Within r2SCAN+rVV10, cadmium on the chromium site (Cd_Cr) in rhombohedral Na3CrH6 (space group R-3) (1 in 7) is found to have a net spin moment of the cell of 17 μB and a largest spin moment on one atom of 2.286 μB. Within hybrid DFT (HSE06), iridium on the strontium site (Ir_Sr) in perovskite strontium ferrate(IV) (1 in 8) (remark: doubtful) is found to have a net spin moment of the cell of 33 μB and a largest spin moment on one atom of 4.044 μB. Within r2SCAN+SOC, a neutral Er vacancy in ErIr2Si2 (space group I4/mmm) (25-atom cell) is found to have a net spin moment of the cell of 11.1 μB, a largest spin moment on one atom of 2.667 μB and a largest orbital moment on one atom, in size of 0.893 μB. Be substituting for Ge in α-cristobalite GeO2 (space group P41212) (1 in 8) was studied in DFT (PBEsol), where its net spin moment of the cell equals 2 μB and its largest spin moment on one atom equals 0.438 μB. Lead on the silver site (Pb_Ag) (8-fold site) in monoclinic Rb2Ag4S3 (space group C2/m) (12.5% Pb) was studied in r2SCAN+rVV10 (remark: doubtful), where its net spin moment of the cell equals 0.200 μB and its largest spin moment on one atom equals 0.033 μB. A neutral missing arsenic atom (v_As) in orthorhombic Ga3AlP2As2 (space group Fmm2) (32-atom cell) was studied in DFT (PBEsol) (remark: doubtful), where its net spin moment of the cell equals 0.412 μB and its largest spin moment on one atom equals 0.038 μB. Neutral interstitial hydrogen (H_i) in trigonal Ba3Hf2MnO9 (space group P-3m1) (30-atom cell) was studied in DFT (PBEsol) (remark: doubtful: the moment doesn't fit the electron count, so bands are partly filled on this k-mesh), where its net spin moment of the cell equals 6.886 μB and its largest spin moment on one atom equals 3.152 μB. Within N12, a neutral F interstitial in RuAgBi2O6 (space group R3) (30-atom cell) (remark: doubtful: the moment doesn't fit the electron count, so bands are partly filled on this k-mesh) is found to have a net spin moment of the cell of 3.888 μB and a largest spin moment on one atom of 1.665 μB.